SnCF8 [#8]
functional: r2SCAN+rVV10
heat of formation: -2.34 eV atom⁻¹

LiCrB2O5(OH) [#2]
functional: r2SCAN+U
heat of formation: -2.20 eV atom⁻¹

Zn2InAsN4 [#82]
functional: r²SCAN
shear modulus G: 78 GPa
Young modulus: 201 GPa

FeVS2Cl2 [#9]
functional: r2SCAN+D4
maximum magnetic moment on an individual atom: 3.49 Bohr magnetons
magnetic polarization J: 0.00 T
energy of the lowest non-ferromagnetic order relative to the ferromagnetic state: -134 meV per magnetic atom

AlTa3N6 [#206]
functional: r2SCAN+rVV10
heat of formation: -1.31 eV atom⁻¹

Au6AlSi [#26]
functional: r²SCAN
average volume per atom: 18.0 Å³ per atom

Al2WO5 [P21/c]
functional: HSE06
heat of formation: -2.63 eV atom⁻¹

AlCrGeSe5 [#8]
functional: r2SCAN+rVV10
ρ_calc: 4.69 g/cm^3
energy relative to the most stable decomposition products: 48 meV/atom
cohesive energy: 3.78 eV atom⁻¹

Cu6MgO8 [#225]
functional: r²SCAN
ρ_calc: 4.86 g/cm^3
energy relative to the most stable decomposition products: 16 meV/atom
cohesive energy: 4.19 eV atom⁻¹
D(EF): 0.17 per eV per atom

MgOs2O6 [#136], start: r²SCAN
functional: spin-polarised G0W0@r2SCAN
r²SCAN-based G₀W₀ offset of the lowest unoccupied d level above the conduction band edge: 0.00 eV

LiBe4P3 [#119]
functional: HSE06
computed minimum direct band gap: 1.63 eV

Y2CoNi [I41md]
functional: r²SCAN
degree of spin polarisation of a current flowing in the best direction: 22 %
maximum altermagnetic splitting ΔE_max: 0.45 eV
avg. altermagnetic splitting ΔE_avg: 0.096 eV
stabilization energy of the best altermagnetic state over the best non-altermagnetic state: 4.1 meV per magnetic atom

VS [#194]
functional: r²SCAN
K0: 97 GPa

LaYNiS5 [#9]
functional: r2SCAN+rVV10
ρ_calc: 4.31 g/cm^3
energy relative to the most stable decomposition products: 123 meV/atom
cohesive energy: 5.22 eV atom⁻¹

CuGaAlPN4 [#82]
functional: r²SCAN
average volume per atom: 10.2 Å³ per atom

FeP3N6 [#5]
functional: r2SCAN+rVV10
heat of formation: -0.44 eV atom⁻¹